Computed values

1. reaction CH2C(O)CHCCHC* + O* → CHC(O)CHCCHC* + OH* on the Ru(0001) surface: harmonic transition-state theory on r2SCAN+rVV10//rev-vdW-DF2 (remark: the same calculation in rev-vdW-DF2 missed its lab check on barriers) base-10 logarithm of the per-site forward rate constant in s⁻¹ at 200 °C and unit coverages -7.1, base-10 logarithm of the per-site forward rate constant in s⁻¹ at 300 °C and unit coverages -3.5, base-10 logarithm of the per-site forward rate constant in s⁻¹ at 400 °C and unit coverages -1.0, common logarithm of the rate constant of the back reaction in s⁻¹ per site, at 300 °C and unit coverages 4.5